According to r2SCAN meta-GGA, ZrNbPd$_2$Ga$_2$ in No. 6 has a ρ of 9.163 g/cm³, a mean distance to the closest neighbouring atom of 2.681 Å, an average distance d$_{avg}$ from Nb to the 12 nearest atoms of 2.913 Å and an average distance d$_{avg}$ from Zr to the 12 nearest atoms of 2.912 Å.
According to r2SCAN meta-GGA, Zn$_2$AlIn$_3$O$_8$ in No. 166 has a ρ of 6.287 g/cm³, a mean distance to the closest neighbouring atom of 2.004 Å, a lattice parameter along the a axis of 6.201 Å, a lattice parameter c of 14.99 Å, an average distance d$_{avg}$ from Al to the 6 nearest atoms of 1.978 Å and an average distance d$_{avg}$ from In to the 6 nearest atoms of 2.158 Å.
At the r2SCAN meta-GGA level, Li2GaScO4 in P2/m shows a ρ of 4.224 g/cm³, a mean distance to the closest neighbouring atom of 2.067 Å, a lattice parameter along the a axis of 5.163 Å, a unit-cell parameter b of 3.007 Å, a lattice parameter c of 5.175 Å and a β angle of the conventional unit cell of 109.6 deg.
At the HSE06 hybrid DFT level, LaLuSe$_3$ in No. 62 shows a ρ of 6.629 g/cm³, a mean distance to the closest neighbouring atom of 2.812 Å, a lattice parameter along the a axis of 7.676 Å, a unit-cell parameter b of 10.32 Å, a lattice parameter c of 6.968 Å and a mean first-shell distance ⟨R⟩ for the Se site of 2.875 Å.
At the r2SCAN meta-GGA level, ZnCdC$_2$N$_4$ in No. 166 (m/n superlattice, m = 1, n = 1) shows a ρ of 4.483 g/cm³, a mean distance to the closest neighbouring atom of 1.492 Å, a lattice parameter along the a axis of 3.390 Å, a lattice parameter c of 28.78 Å, an average distance d$_{avg}$ from Cd to the 6 nearest atoms of 2.336 Å and an average distance d$_{avg}$ from Zn to the 6 nearest atoms of 2.227 Å.
According to r2SCAN meta-GGA, ScAgCuGa in F-43m has a ρ of 7.397 g/cm³, a mean distance to the closest neighbouring atom of 2.753 Å, a lattice parameter along the a axis of 6.357 Å and an average distance from the Ga site to its 8 nearest neighbors of 2.753 Å.
According to rVV10, Ga$_4$Te$_3$Se in No. 6 has a ρ of 5.090 g/cm³, a mean distance to the closest neighbouring atom of 2.572 Å, a lattice parameter along the a axis of 7.085 Å, a unit-cell parameter b of 4.100 Å, a lattice parameter c of 8.641 Å and a β angle of the conventional unit cell of 105.7 deg.
At the r2SCAN meta-GGA level, Ag2HgSiTe4 in I-42m shows a ρ of 6.271 g/cm³, a mean distance to the closest neighbouring atom of 2.643 Å, a lattice parameter along the a axis of 6.323 Å, a lattice parameter c of 12.65 Å and an average distance from the Hg site to its 4 nearest neighbors of 2.891 Å.
According to HSE06 hybrid DFT, ScSbO4 in I41/a has a ρ of 5.750 g/cm³, a mean distance to the closest neighbouring atom of 1.938 Å, a lattice parameter along the a axis of 5.001 Å, a lattice parameter c of 10.65 Å and an average distance from the Sc site to its 8 nearest neighbors of 2.232 Å.
At the r²SCAN+rVV10 level, ZrW$_2$S$_5$Se in No. 8 shows a ρ of 6.354 g/cm³, a mean distance to the closest neighbouring atom of 2.455 Å, a lattice parameter along the a axis of 13.52 Å, a unit-cell parameter b of 3.341 Å, a lattice parameter c of 8.603 Å and a β angle of the conventional unit cell of 110.2 deg.
According to r2SCAN meta-GGA, Ta$_5$Nb$_2$ in No. 166 has a ρ of 14.35 g/cm³, a mean distance to the closest neighbouring atom of 2.838 Å, a lattice parameter along the a axis of 4.676 Å, a lattice parameter c of 19.99 Å and an average distance from the Nb site to its 8 nearest neighbors of 2.858 Å.
According to r2SCAN meta-GGA, KNaHfF$_6$ in No. 149 has a ρ of 3.748 g/cm³, a mean distance to the closest neighbouring atom of 2.112 Å, a lattice parameter along the a axis of 5.799 Å and an average distance from the Hf site to its 6 nearest neighbors of 2.005 Å.
According to r2SCAN meta-GGA, BaAg$_2$As$_2$ in No. 123 has a ρ of 6.995 g/cm³, a mean distance to the closest neighbouring atom of 2.876 Å, a lattice parameter along the a axis of 4.372 Å, a lattice parameter c of 6.246 Å and an average distance from the Ag site to its 4 nearest neighbors of 2.739 Å.
At the r²SCAN+D3(BJ) level, VSnSSe$_3$ in No. 8 shows a ρ of 5.313 g/cm³, a mean distance to the closest neighbouring atom of 2.511 Å, a lattice parameter along the a axis of 6.232 Å, a unit-cell parameter b of 3.675 Å, a lattice parameter c of 11.97 Å and a β angle of the conventional unit cell of 90.18 deg.
According to r2SCAN meta-GGA, LiFeSeS in I212121 (remark: not the ground state; doubtful) has a ρ of 3.734 g/cm³, a mean distance to the closest neighbouring atom of 2.229 Å, a lattice parameter along the a axis of 5.567 Å, a unit-cell parameter b of 5.592 Å, a lattice parameter c of 9.934 Å and an average distance from the Fe site to its 4 nearest neighbors of 2.174 Å.
At the DFT (PBEsol) level, TaNb3TiN5 in P3m1 shows a ρ of 9.193 g/cm³, a mean distance to the closest neighbouring atom of 2.193 Å, a lattice parameter along the a axis of 2.922 Å, a lattice parameter c of 14.11 Å and an average distance from the Ti site to its 6 nearest neighbors of 2.172 Å.